Simulation summary

WPt₅ (#189) was studied in hybrid DFT (HSE06) (remark: without LO-TO splitting), where its highest-frequency Γ mode without LO–TO splitting equals 189 cm⁻¹.